DFT results

At the transition-state theory on HSE06-D3(BJ)//r2SCAN+rVV10 level, the ligand transfer F* + BBr3 → Br* + BFBr2, which hands Br to a top Si atom (originally bonded to 3 O and 1 F) on F-covered α-cristobalite SiO2(101), 4.9 F per nm² (1.63 nm² cell) (remark: r2SCAN+rVV10 missed its lab check on barriers) shows a log10 r (r in s⁻¹ per free site) from the gas phase at 1 Torr, 150 °C of -11.9, a log10 r (r in s⁻¹ per free site) from the gas phase at 1 Torr, 250 °C of -9.6, a log10 r (r in s⁻¹ per free site) from the gas phase at 1 Torr, 350 °C of -8.0, a log10 of the surface reaction rate constant in s⁻¹ at 150 °C, from the adsorbed state of -4.8, a log10 of the surface reaction rate constant in s⁻¹ at 250 °C, from the adsorbed state of -1.7 and a log10 of the surface reaction rate constant in s⁻¹ at 350 °C, from the adsorbed state of 0.5.
At the transition-state theory on r2SCAN+rVV10 level, the reaction GeCl2(g) + Cl* → GeCl3* (insertion in a surface bond) at a surface Ge atom next to Si on Cl-covered Si(001)-2×1 (2.36 nm² cell) (remark: not checked against measurements) shows a log10 of the barrier-crossing rate in s⁻¹ per vacant site from the gas phase at 400 °C and 1 Torr of -1.3, a log10 of the barrier-crossing rate in s⁻¹ per vacant site from the gas phase at 600 °C and 1 Torr of -0.7, a log10 of the barrier-crossing rate in s⁻¹ per vacant site from the gas phase at 800 °C and 1 Torr of -0.3, a log10 of the barrier-crossing rate in s⁻¹ per vacant site from the gas phase at 1000 °C and 1 Torr of 0.0, a base-10 logarithm of the forward reaction rate constant (s⁻¹) from the adsorbed complex at 400 °C of 7.0 and a base-10 logarithm of the forward reaction rate constant (s⁻¹) from the adsorbed complex at 600 °C of 8.1.
According to transition-state theory on HSE06-D3(BJ)//r2SCAN+rVV10, the etch step (*Si)2(*SiF)SiF + HF(g) → (*Si)(*SiF)SiF2 + *SiH (HF breaking the Si-Si back bond; doped with P; P in place of a subsurface Si, two bonds from the site) on Si(100)-2×1 with the dangling bond of every dimer atom saturated by one F (1.18 nm² cell) (remark: r2SCAN+rVV10 missed its lab check on barriers; a state is metallic, and so sensitive to the k-mesh; for very heavy doping, and the dopant's effect is uncertain by about 0.1 eV; its electronic state is in doubt) has a log₁₀ of the barrier-crossing rate (s⁻¹ per free site) from the gas phase at 25 °C and 1 Torr of -20.0, a log₁₀ of the barrier-crossing rate (s⁻¹ per free site) from the gas phase at 250 °C and 1 Torr of -10.1, a log₁₀ of the barrier-crossing rate (s⁻¹ per free site) from the gas phase at 600 °C and 1 Torr of -4.7, a log10 k (k in s⁻¹, reaction from the adsorbed state, 25 °C) of -15.8, a log10 k (k in s⁻¹, reaction from the adsorbed state, 250 °C) of -3.7 and a log10 k (k in s⁻¹, reaction from the adsorbed state, 600 °C) of 2.7.
At the transition-state theory on rev-vdW-DF2//r2SCAN+rVV10 level, the reaction SiH4(g) → SiH3* + H* (dissociative adsorption) at the two atoms of one dimer (bare Si and bare Si) on clean Si(001)-2×1, with one Sn atom just under the site (2.36 nm² cell) (remark: r2SCAN+rVV10 missed its lab check on barriers) shows a log10 r (r in s⁻¹ per free site), from the gas phase at 1 Torr and 400 °C of 2.6, a log10 r (r in s⁻¹ per free site), from the gas phase at 1 Torr and 600 °C of 2.7, a log10 r (r in s⁻¹ per free site), from the gas phase at 1 Torr and 800 °C of 2.8, a log10 r (r in s⁻¹ per free site), from the gas phase at 1 Torr and 1000 °C of 2.9, a log10 of the surface reaction rate constant in s⁻¹, starting from the adsorbed state, at 400 °C of 9.9 and a log10 of the surface reaction rate constant in s⁻¹, starting from the adsorbed state, at 600 °C of 10.4.